First-principles data

Crystal; Symmetry; Functional; Clamped-ion dielectric permittivity ε(∞); RI; Birefringence Δn; Below-bandgap Fresnel reflectance; Electronic contribution to the polarizability [Å³ per formula unit]
BaTa2O6; P-31m; hybrid DFT (HSE06); 3.52; 1.88; 0.215; 0.093; 15.3